{"formula": "K2Ca3Cl8", "sg": "C2/m", "xc": "r²SCAN+rVV10", "effective electron mass in the b direction [m_e]": 0.46, "me* at 10° from c [m_e]": 0.60, "me* at 10° from the (100) plane normal [m_e]": 0.66}
{"formula": "AgTaF6", "sg": "P4_2/mcm", "xc": "r²SCAN", "electron eff. mass (ab plane) [m_e]": 1.1, "electron mass parallel to the c-axis [m_e]": 1.6}
{"formula": "CsBiTeO6", "sg": "P312", "xc": "r²SCAN", "electron eff. mass (ab plane) [m_e]": 0.49, "electron mass parallel to the c-axis [m_e]": 1.3}
{"formula": "Rb2SbOF5", "sg": "I4mm", "xc": "r²SCAN", "electron eff. mass (ab plane) [m_e]": 0.80, "electron mass parallel to the c-axis [m_e]": 0.74}
{"formula": "RbHS2O7", "sg": "P2_1/c", "xc": "r²SCAN", "electron effective mass along an axis tilted 8 degrees from [10−1] [m_e]": 0.54, "electron effective mass perpendicular to that direction [m_e]": 0.72}
{"formula": "PdS2", "sg": "P21/c", "xc": "r²SCAN+rVV10", "me* at 14° from c [m_e]": 0.39, "effective electron mass in the b direction [m_e]": 0.52, "me* at 14° from the (100) plane normal [m_e]": 2.8}
{"formula": "NaGdCr2O8", "sg": "I-4m2", "xc": "r²SCAN", "electron eff. mass (ab plane) [m_e]": 1.2, "electron mass parallel to the c-axis [m_e]": 1.2}
{"formula": "Cu2Sc2Ge4O13", "sg": "P2_1/m", "xc": "r²SCAN", "effective electron mass in the b direction [m_e]": 21}
{"formula": "C14H13NO4S", "sg": "P2_1", "xc": "r²SCAN+rVV10", "effective electron mass in the b direction [m_e]": 1.4, "electron effective mass along a [m_e]": 5.2}
{"formula": "CaBi2NiO6", "sg": "P2_1/c", "xc": "r²SCAN+U", "conduction-band effective mass at 13° from the normal to the (001) plane [m_e]": 0.87, "electron effective mass perpendicular to that direction [m_e]": 1.2}
{"formula": "Rb3Pm2HoSe6", "sg": "C2/m", "xc": "r²SCAN+rVV10", "effective electron mass in the b direction [m_e]": 0.47, "electron effective mass along a [m_e]": 0.47, "electron effective mass perpendicular to the ab plane [m_e]": 0.70}
{"formula": "Ba3HfNb4O15", "sg": "P4bm", "xc": "r²SCAN", "electron eff. mass (ab plane) [m_e]": 4.0, "electron mass parallel to the c-axis [m_e]": 0.55}
{"formula": "Ni(IO3)2·2H2O", "sg": "Pbca", "xc": "r²SCAN+rVV10", "effective electron mass in the b direction [m_e]": 0.37, "electron effective mass along a [m_e]": 0.92, "electron mass parallel to the c-axis [m_e]": 1.4}
{"formula": "ReIn2H5", "sg": "I4mm", "xc": "r²SCAN+rVV10", "electron eff. mass (ab plane) [m_e]": 0.41, "electron mass parallel to the c-axis [m_e]": 0.50}
{"formula": "Rb4PrAc3O8", "sg": "R-3m", "xc": "r²SCAN", "electron eff. mass (ab plane) [m_e]": 0.47, "electron mass parallel to the c-axis [m_e]": 0.49}
{"formula": "KVCl4", "sg": "I-4", "xc": "r²SCAN+U+rVV10", "electron eff. mass (ab plane) [m_e]": 7.1, "electron mass parallel to the c-axis [m_e]": 13}
{"formula": "LiCuMnO4", "sg": "Imma", "xc": "r²SCAN+U", "effective electron mass in the b direction [m_e]": 0.73, "electron mass parallel to the c-axis [m_e]": 0.75, "electron effective mass along a [m_e]": 0.84}
{"formula": "CsCuIF", "sg": "P3m1", "xc": "r²SCAN+rVV10", "electron eff. mass (ab plane) [m_e]": 0.20, "electron mass parallel to the c-axis [m_e]": 0.75}
{"formula": "RbSrCuF6", "sg": "Imma", "xc": "r²SCAN", "electron effective mass along a [m_e]": 2.0}
{"formula": "Zn9Mn3(PO4)8", "sg": "P-1", "xc": "r²SCAN+U", "me* at 8° from the (100) plane normal [m_e]": 0.45, "electron effective mass along an axis tilted 5 degrees from [01−1] [m_e]": 0.47, "electron effective mass along an axis tilted 6 degrees from [011] [m_e]": 0.50}
{"formula": "Na2LiCdCl5", "sg": "Cmc21", "xc": "r²SCAN", "electron effective mass along a [m_e]": 0.40, "electron mass parallel to the c-axis [m_e]": 0.49, "effective electron mass in the b direction [m_e]": 0.50}
{"formula": "Sn(BF4)F", "sg": "Cc", "xc": "r²SCAN+rVV10", "effective electron mass in the b direction [m_e]": 0.99, "me* at 5° from c [m_e]": 1.2, "me* at 5° from the (100) plane normal [m_e]": 13}
{"formula": "wurtzite BAs", "xc": "r²SCAN", "electron eff. mass (ab plane) [m_e]": 0.23, "electron mass parallel to the c-axis [m_e]": 1.2}
{"formula": "K2TiSi6O15", "sg": "P2_1", "xc": "r²SCAN", "me* at 9° from the (100) plane normal [m_e]": 45}